Calculated properties

* NbRhGe (F-43m): r2SCAN unit-cell edge length a 5.941 Å, theoretical density 8.504 g/cm³, avg. NN distance rNN 2.572 Å
* VFe₂Ni (P4/mmm, #123), P = 2.5 GPa: r2SCAN (remark: doubtful) unit-cell edge length a 3.586 Å, lattice parameter c 3.563 Å, theoretical density 8.020 g/cm³, avg. NN distance rNN 2.528 Å, average of the 12 shortest interatomic distances from the V site 2.530 Å